{"compound": "NH4FePO4·H2O", "space_group": "Pc", "method": "r2SCAN+U+rVV10", "elastic constant C44 [GPa]": 15.1, "elastic constant C55 [GPa]": 20.6, "elastic constant C66 [GPa]": 22.6, "elastic constant C15 [GPa]": -10.2, "elastic constant C25 [GPa]": 0.5, "elastic constant C35 [GPa]": -1.2}
{"compound": "Na5InS4", "space_group": "P2_1/m", "method": "r²SCAN", "Bader volume averaged over Na sites [Å³]": 10.0, "Bader volume averaged over In sites [Å³]": 19.3, "Bader volume averaged over S sites [Å³]": 40.6}
{"compound": "CsAgYBr5", "space_group": "C2/c", "method": "r2SCAN+rVV10", "electron effective mass along a direction 14° from the reciprocal axis c* [m_0]": 0.45, "electron mass parallel to the b-axis [m_0]": 0.71, "effective electron mass at 14° to the a direction [m_0]": 1.1}
{"compound": "Ca2AuGa7", "space_group": "P4mm", "method": "r²SCAN", "mean atomic volume [Å3/atom]": 20}
{"compound": "Zr3PdPt2ZnGa2", "space_group": "Amm2", "method": "r²SCAN", "minimum palladium–gallium bond distance d_min [angstrom]": 2.57, "minimum palladium–zinc bond distance d_min [angstrom]": 2.62, "minimum platinum–gallium bond distance d_min [angstrom]": 2.68, "minimum zirconium–platinum bond distance d_min [angstrom]": 2.80}
{"compound": "Ca5Cu2Sn5", "space_group": "Immm", "method": "r²SCAN", "imaginary part of the dielectric constant due to interband transitions at 3 eV": 14, "imaginary part of the dielectric constant due to interband transitions at 5 eV": 5.5}
{"compound": "ordered Hf0.5Ti0.5Rh", "space_group": "P4/mmm", "method": "r²SCAN", "Vzz at the Hf nucleus [×10²¹ V/m²]": -3.85, "hafnium electric field gradient (EFG) asymmetry parameter": 0.00, "absolute value of the nuclear quadrupole coupling constant of hafnium [MHz]": 314, "highest ν_NQR(Hf) [MHz]": 67.3, "Vzz at the Ti nucleus [×10²¹ V/m²]": -0.42, "titanium electric field gradient (EFG) asymmetry parameter": 0.00}
{"compound": "ScHf2Zn3", "space_group": "P4/mmm", "method": "r²SCAN", "Fermi-level DOS projected onto Sc 3d orbitals (per eV per Sc atom)": 1.02, "Fermi-level DOS projected onto Hf 5d orbitals (per eV per Hf atom)": 1.08, "Fermi-level DOS projected onto Zn 3d orbitals (per eV per Zn atom)": 0.016}
{"compound": "CsYCdS3", "space_group": "Cmcm", "method": "r2SCAN+rVV10", "hole eff. mass (b direction) [m_0]": 1.4, "mh* (∥ a) [m_0]": 1.5, "mh* along c [m_0]": 2.7}
{"compound": "UPtGe", "space_group": "Imm2", "method": "r²SCAN", "shear modulus μ [GPa]": 51.8, "modulus of elasticity in tension [GPa]": 136, "Poisson's ratio ν": 0.31, "D_calc [g/cm³]": 14, "bulk modulus (K) [GPa]": 116, "AU": 0.19}
{"compound": "K2Th(BO3)2", "space_group": "R-3m", "method": "r2SCAN shifted to the HSE06 gap", "ordinary index no at 589 nm (E ⊥ c)": 1.71, "real part of the refractive index for E ∥ c at 589 nm": 1.65}
{"compound": "Zr4VGa3", "space_group": "I4/mcm", "method": "r²SCAN", "bulk modulus B [GPa]": 113}